{"formula": "Sn4S6SeTe", "sg": "P3m1", "case": "Sb substituting for Sn (site 4 of 4), 1 in 16", "xc": "OFR2", "density of electronic states g(E) within roughly 0.4 eV on either side of the Fermi level [states/eV per atom]": 0.157}
{"formula": "Pt5Ag", "sg": "P4/mmm, no. 123", "case": "neutral Ag vacancy (V_Ag), cell size N_atoms = 24", "xc": "r²SCAN+SOC", "density of electronic states g(E) within roughly 0.4 eV on either side of the Fermi level [states/eV per atom]": 1.187}
{"formula": "Y5N", "sg": "R-3m, no. 166", "case": "substitutional O impurity at the N site (O_N), site fraction 1/4", "xc": "DFT-HSE06", "density of electronic states g(E) within roughly 0.4 eV on either side of the Fermi level [states/eV per atom]": 0.883}
{"formula": "Ag7Al3", "sg": "Pm, no. 6", "case": "substitutional Au impurity at the Ag site (Au_Ag) (site 3 of 7), site fraction 1/28", "xc": "r²SCAN+SOC", "remark": "doubtful", "density of electronic states g(E) within roughly 0.4 eV on either side of the Fermi level [states/eV per atom]": 0.238}
{"formula": "Ru3CoNi2Al6", "sg": "I4/mmm", "case": "neutral Al vacancy (14-fold site), 24-atom cell", "xc": "DFT-PBEsol", "density of electronic states g(E) within roughly 0.4 eV on either side of the Fermi level [states/eV per atom]": 0.507}
{"formula": "Pd2AgTe4", "sg": "Fd-3m, no. 227", "xc": "DFT-r2SCAN", "density of electronic states g(E) within roughly 0.4 eV on either side of the Fermi level [states/eV per atom]": 0.557}
{"formula": "merenskyite (palladium ditelluride)", "case": "substitutional Ir impurity at the Pd site (Ir_Pd), with 25% iridium", "xc": "DFT-HSE06", "density of electronic states g(E) within roughly 0.4 eV on either side of the Fermi level [states/eV per atom]": 0.298}
{"formula": "In4NAs2Sb", "sg": "R3m, no. 160", "case": "neutral Sb-on-In antisite defect (Sb_In) (next to 1 As and 3 N), cell size N_atoms = 32", "xc": "BEEF-vdW", "density of electronic states g(E) within roughly 0.4 eV on either side of the Fermi level [states/eV per atom]": 0.157}
{"formula": "Ca2AuAg", "sg": "Fm-3m, no. 225", "case": "substitutional Pd impurity at the Au site (Pd_Au), site fraction 1/8", "xc": "DFT-HSE06", "density of electronic states g(E) within roughly 0.4 eV on either side of the Fermi level [states/eV per atom]": 0.539}
{"formula": "SrHf3As4", "sg": "P6_3/mmc, no. 194", "case": "substitutional Ti impurity at the Hf site (Ti_Hf) (site 2 of 2), site fraction 1/18", "xc": "DFT-r2SCAN", "density of electronic states g(E) within roughly 0.4 eV on either side of the Fermi level [states/eV per atom]": 0.345}
{"formula": "MnRuRh2Ga2", "sg": "Cm, no. 8", "xc": "HSE12s", "density of electronic states g(E) within roughly 0.4 eV on either side of the Fermi level [states/eV per atom]": 0.326, "spin polarization around the Fermi energy [%]": 29.04, "highest spin magnetic moment among all atomic sites [Bohr magnetons]": 4.337}
{"formula": "Ba2CaPt7Al2", "sg": "C2/m, no. 12", "xc": "SG4", "density of electronic states g(E) within roughly 0.4 eV on either side of the Fermi level [states/eV per atom]": 0.391}
{"formula": "SrPd4Ag", "sg": "F-43m, no. 216", "xc": "OFR2", "density of electronic states g(E) within roughly 0.4 eV on either side of the Fermi level [states/eV per atom]": 0.596}
{"formula": "rhombohedral perovskite LaCuO3", "case": "substitutional Cd impurity at the Cu site (Cd_Cu), with 25% cadmium", "xc": "DFT-r2SCAN", "density of electronic states g(E) within roughly 0.4 eV on either side of the Fermi level [states/eV per atom]": 0.261}
{"formula": "Li2OsCl6", "sg": "R-3, no. 148", "case": "substitutional Ta impurity at the Os site (Ta_Os), site fraction 1/4", "xc": "DFT-r2SCAN", "density of electronic states g(E) within roughly 0.4 eV on either side of the Fermi level [states/eV per atom]": 0.236, "spin polarization around the Fermi energy [%]": -87.92, "cell spin magnetic moment [Bohr magnetons]": 5, "highest spin magnetic moment among all atomic sites [Bohr magnetons]": 1.139}
{"formula": "Co7Pd3", "sg": "P-6m2, no. 187", "case": "substitutional Fe impurity at the Co site (Fe_Co) (site 3 of 4), with 14.3% iron", "xc": "AM05", "density of electronic states g(E) within roughly 0.4 eV on either side of the Fermi level [states/eV per atom]": 1.023, "spin polarization around the Fermi energy [%]": -62.09, "cell spin magnetic moment [Bohr magnetons]": 13.93, "highest spin magnetic moment among all atomic sites [Bohr magnetons]": 2.803}
{"formula": "MgCu2In", "sg": "P6_3/mmc, no. 194", "case": "neutral Mg-on-In antisite defect (Mg_In), cell size N_atoms = 32", "xc": "DFT (LDA)", "density of electronic states g(E) within roughly 0.4 eV on either side of the Fermi level [states/eV per atom]": 0.301}
{"formula": "Sc3S4", "sg": "I4/mmm, no. 139", "xc": "HSE12", "density of electronic states g(E) within roughly 0.4 eV on either side of the Fermi level [states/eV per atom]": 0.222}
{"formula": "ordered W0.5Mo1.5C", "sg": "P2, no. 3", "case": "neutral O interstitial defect (O_i), cell size N_atoms = 24", "xc": "DFT-r2SCAN", "density of electronic states g(E) within roughly 0.4 eV on either side of the Fermi level [states/eV per atom]": 0.544}
{"formula": "Y6RhZn", "sg": "C2/m", "case": "neutral Zn vacancy, 32-atom cell", "xc": "DFT-r2SCAN", "density of electronic states g(E) within roughly 0.4 eV on either side of the Fermi level [states/eV per atom]": 1.180}
{"formula": "ordered Sn0.125Ge0.875", "sg": "R3, no. 146", "case": "neutral Ge vacancy (V_Ge) (site 2 of 3), cell size N_atoms = 32", "xc": "DFT-HSE06", "density of electronic states g(E) within roughly 0.4 eV on either side of the Fermi level [states/eV per atom]": 0.200}
{"formula": "VPt2Pd", "sg": "P4/mmm, no. 123", "case": "neutral vanadium-on-Pd antisite defect, cell size N_atoms = 32", "xc": "HSE03", "density of electronic states g(E) within roughly 0.4 eV on either side of the Fermi level [states/eV per atom]": 0.444, "spin polarization around the Fermi energy [%]": 27.49, "cell spin magnetic moment [Bohr magnetons]": 16.41, "highest spin magnetic moment among all atomic sites [Bohr magnetons]": 1.944}
{"formula": "Ca2Rh", "sg": "I4/mcm", "xc": "HISS", "density of electronic states g(E) within roughly 0.4 eV on either side of the Fermi level [states/eV per atom]": 0.423}
{"formula": "Mg2In6Ga", "sg": "Immm", "xc": "DFT-PBEsol", "density of electronic states g(E) within roughly 0.4 eV on either side of the Fermi level [states/eV per atom]": 0.419}